[RPBE//r²SCAN+rVV10] amorphous SiO2 bearing 1.4 free OH groups per nm², ligand transfer O* + WOF4 → O-WOF3* + F*, which hands F to a top Si atom (originally bonded to 4 O), periodic surface cell, 1.45 nm² in area (remark: not checked against measurements; a higher saddle may lie on the way; one patch of a glass that a learned potential made; the site is in a strained three-membered ring; the surface is metastable, as it has a lower form): activation barrier (from the adsorbed state) = 0.49 eV, transition-state energy (relative to the separated reactants) = 0.81 eV, reverse barrier = 1.87 eV, overall barrier (largest rise from any state to a later one) = 0.81 eV
[rev-vdW-DF2//r²SCAN+rVV10] β-Si3N4(0001) with 6.0 NH2 and 6.0 NH per nm², etch step (*N)SiF3 + H2S(g) → *NH + SiF3(SH)(g) (H2S breaking the last Si-N back bond; once the site has reacted with 2 HF; the site also has a dative bond), 1.50 nm² cell (remark: r2SCAN+rVV10 missed its lab check on barriers; other bonds change too; the reference surface relaxed to a lower form): activation barrier (from the adsorbed state) = 1.12 eV, transition-state energy (relative to the separated reactants) = 0.79 eV, reverse barrier (from the adsorbed products) = 1.20 eV, overall barrier (largest rise from any state to a later one, desorption included) = 1.12 eV
[ωB97M-V//r²SCAN+rVV10] surface-chlorinated monoclinic HfO2(-111) (Cl coverage: 9.2 atoms/nm²), ligand transfer Cl* + Htfac → tfac* + HCl (tfac = trifluoroacetylacetonate), which hands tfac to a top Hf atom (originally bonded to 4 O and 3 Cl), periodic surface cell, 1.31 nm² in area (remark: r2SCAN+rVV10 missed its lab check on barriers; a higher saddle may lie on the way; a lower path may exist; includes the strain of a crowded layer): activation barrier (from the adsorbed state) = 1.55 eV, transition-state energy (relative to the separated reactants) = 0.93 eV, overall barrier (largest rise from any state to a later one, desorption included) = 1.55 eV
[HSE06-D3(BJ)//r²SCAN+rVV10] H-covered Si(110) surface, apart from the reacting sites, reaction SiHCl3(g) → SiCl3* + H* (dissociative adsorption) at two top atoms that face each other across a trough (bare Si and bare Si), slab model with a 1.25 nm² lateral cell (remark: r2SCAN+rVV10 missed its lab check on barriers): activation barrier (from the adsorbed state) = 0.26 eV, transition-state energy (relative to the separated reactants) = -0.25 eV, reverse barrier = 2.29 eV, overall barrier (largest rise from any state to a later one) = 0.26 eV